First-principles data

Task: estimate the r2SCAN+rVV10 result for the reaction Ge-Se + HCl → Ge-Cl + H-Se of one molecule with one Ge-Se bond in amorphous GeSe2 (at one 2.44 Å bond picked for a low transition state, with the attacked Ge bonded to 2 Se, and the leaving Se to 2 Ge at an angle of 94° to the bond, in the product) (remark: a learned potential made the glass; the attacked bond doesn't fully break).
Answer: Bader charge of the attacked Ge 0.88 e, Bader charge of the leaving Se -0.18 e, Bader charge of the molecule's Cl -0.61 e and Bader charge of the transferred H -0.02 e

Task: estimate the r2SCAN+rVV10 result for the reaction Ge-Ge + CH3OH → Ge-OCH3 + H-Ge of one molecule with one Ge-Ge bond in amorphous GeSe (at one 2.72 Å bond picked as typical, with the attacked Ge bonded to 2 Se and 1 Ge, and the leaving Ge to 2 Se and 2 Ge at angles of 114°, 115° and 127° to the bond, before the molecule comes) (remark: a learned potential made the glass).
Answer: Bader charge of the attacked Ge 0.58 e and Bader charge of the leaving Ge 0.46 e